{"formula": "monoclinic hafnia", "sg": "P2_1/c", "case": "complex of a hydrogen interstitial defect and an aluminum dopant on a hafnium site (H_i–Al_Hf), charge +1, spin 1/2, about C1 symmetry, nucleus: O with 1 Al at 1.99 Å and 3 Hf at 2.21 to 2.61 Å, 2.47 Å from the atom with the most spin", "xc": "r²SCAN on HSE06 geometries", "remark": "a lower, rearranged state exists; in a test radical the isotropic part was over 25% off the all-electron value", "¹⁷O isotropic hyperfine coupling constant [MHz]": -25.8, "uniaxial hyperfine constant b of the oxygen-17 nucleus (A∥ = a + 2b) [MHz]": -21.5}
{"formula": "α-quartz silicon dioxide", "sg": "P3_221", "case": "complex of a fluorine dopant on an oxygen site and an aluminum dopant on a silicon site (F_O–Al_Si), charge +1, spin 1/2, about C1 symmetry, nucleus: O with 2 Si at 1.60 to 1.62 Å, 5.03 Å from the atom with the most spin", "xc": "PBEsol on HSE06 geometries", "remark": "HSE06, which gave the structure, may spread the hole too far", "¹⁷O isotropic hyperfine coupling constant [MHz]": -3.56, "uniaxial hyperfine constant b of the oxygen-17 nucleus (A∥ = a + 2b) [MHz]": -4.06, "¹⁷O nuclear quadrupole coupling e²Qq/h [MHz]": -4.81, "Voronoi atomic spin population ρ [electrons]": 0.025}
{"formula": "zincite (zinc(II) oxide)", "case": "complex of a zinc monovacancy and an aluminum dopant on a zinc site (V_Zn–Al_Zn), charge 0, spin 1/2, about C1 symmetry, nucleus: O with 3 Zn at 2.00 to 2.01 Å, with the most spin", "xc": "PBEsol on HSE06 geometries", "¹⁷O isotropic hyperfine coupling constant [MHz]": -16.9, "uniaxial hyperfine constant b of the oxygen-17 nucleus (A∥ = a + 2b) [MHz]": -58.1, "¹⁷O nuclear quadrupole coupling e²Qq/h [MHz]": -3.10, "Voronoi atomic spin population ρ [electrons]": 0.407}
{"formula": "corundum (aluminum oxide)", "case": "copper interstitial defect (Cu_i), charge 0, spin 1/2, about C1 symmetry, nucleus: O with 4 Al at 1.87 to 2.00 Å, 1.89 Å from the atom with the most spin", "xc": "HSE06", "remark": "this charge is never the stable one", "¹⁷O isotropic hyperfine coupling constant [MHz]": -30.6, "uniaxial hyperfine constant b of the oxygen-17 nucleus (A∥ = a + 2b) [MHz]": -2.31, "¹⁷O nuclear quadrupole coupling e²Qq/h [MHz]": 2.85, "EFG asymmetry (Vxx − Vyy)/Vzz": 0.24, "Voronoi atomic spin population ρ [electrons]": 0.017, "s-orbital spin population in the atom's PAW sphere [electrons]": 0.003}
{"formula": "HZO (HfZrO4)", "sg": "Pc", "case": "complex of a hydrogen interstitial defect and a hydrogen interstitial defect (H_i–H_i), polar orthorhombic phase, Hf and Zr in alternate (001) planes, charge -1, spin 1/2, about C1 symmetry, nucleus: O with 1 H at 2.02 Å, 2 Hf at 2.06 to 2.07 Å and 1 Zr at 2.25 Å, 2.25 Å from the atom with the most spin", "xc": "r²SCAN on HSE06 geometries", "remark": "this charge is never the stable one; in a test radical the isotropic part was over 25% off the all-electron value", "¹⁷O isotropic hyperfine coupling constant [MHz]": -17.8, "uniaxial hyperfine constant b of the oxygen-17 nucleus (A∥ = a + 2b) [MHz]": -3.22}
{"formula": "sinoite (disilicon dinitride oxide)", "case": "complex of an oxygen monovacancy and a carbon dopant on a nitrogen site (V_O–C_N), charge +2, spin 1/2, about C1 symmetry, nucleus: O with 2 Si at 1.62 Å, 2.81 Å from the atom with the most spin", "xc": "PBEsol on HSE06 geometries", "¹⁷O isotropic hyperfine coupling constant [MHz]": -3.73, "uniaxial hyperfine constant b of the oxygen-17 nucleus (A∥ = a + 2b) [MHz]": -4.18, "¹⁷O nuclear quadrupole coupling e²Qq/h [MHz]": -4.82, "Voronoi atomic spin population ρ [electrons]": 0.026}
{"formula": "β-Ga2O3", "sg": "C2/m", "case": "C on O's site, charge +1, spin 1/2, on the O site with 3 Ga at a mean 1.87 Å, about Cs symmetry, nucleus: O with 4 Ga at 1.83 to 2.10 Å, 2.72 Å from the atom with the most spin, mean of 2 alike", "xc": "r²SCAN on HSE06 geometries", "remark": "this charge is never the stable one; in a test radical the isotropic part was over 25% off the all-electron value", "¹⁷O isotropic hyperfine coupling constant [MHz]": -14.7, "uniaxial hyperfine constant b of the oxygen-17 nucleus (A∥ = a + 2b) [MHz]": -7.88}
{"formula": "rutile titania", "sg": "P4_2/mnm", "case": "complex of a hydrogen interstitial defect and a hydrogen interstitial defect (H_i–H_i), charge 0, spin 1, about C1 symmetry, nucleus: O with 3 Ti at 1.87 to 2.03 Å, 5.85 Å from the atom with the most spin", "xc": "PBEsol on HSE06 geometries", "¹⁷O isotropic hyperfine coupling constant [MHz]": 1.86, "uniaxial hyperfine constant b of the oxygen-17 nucleus (A∥ = a + 2b) [MHz]": -0.90, "Voronoi atomic spin population ρ [electrons]": 0.011}